First-principles data

Within r2SCAN, Na3InF6 [Fm-3m] is found to have a volume per atom of 15 A^3/atom.
Within PBEsol, C1 N2 Nb2 Ta1 [P3m1] is found to have an a-axis lattice constant of 2.963 Å, a cell length c of 8.553 Å, a density ρ of 10.39 g cm⁻³, an avg. NN distance r$_{NN}$ of 2.214 Å, a shortest Nb–X distance (X in the first shell) of 2.205 Å and a longest Nb bond length in the first coordination shell of 2.252 Å.
SnPtSe$_{4}$ (tin platinum selenide) [P-3m1] was studied in PBE+D3(BJ), where its E$_{form}$ equals -0.4 eV per atom.
Within PBEsol, Pb$_{2}$ZrTiO$_{6}$ (lead zirconium titanium oxide) [I4mm] is found to have a m$_{h}$* (harmonic average over directions) of 0.496 m_e.
Within HSE06@PBE, smithsonite (ZnCO$_{3}$) [R-3c] (-1.2% uniaxial strain along [0001]) is found to have a calculated bandgap of 5.9 eV.
Within PBEsol, ZrSnO4 [P-4m2] (remark: doubtful: it includes the strain energy of another functional's geometry) is found to have an E$_{form}$ of -2.5 eV per atom.
TiWCo4 [F-43m] was studied in MACE-MPA-0 (machine-learned potential), where its bulk modulus K equals 209 GPa.
Within LDA, Mn$_{6}$AgZnN$_{2}$ (manganese silver zinc nitride) [P4/mmm] is found to have a net magnetization of 0.9 μB/atom.